Compound & Symmetry & Case & Functional & Q$_{Bader}$(Re), lowest-energy state [e] & Magnetic moment of the rhenium atom in the minimum-energy configuration [μB] & ΔV$_{rel}$ (ground state) [Å^3] & Nearest rhenium-aluminum separation in the lowest-energy state [Å] & Nearest rhenium-iridium separation in the lowest-energy state [Å] \\
\hline
IrAl & Pm-3m & Re migration by the vacancy mechanism, on Ir's site, paired with a vacancy of Ir & DFT (r2SCAN) & -2.42 & 0 & -5.2 & 2.56 & 3.03 \\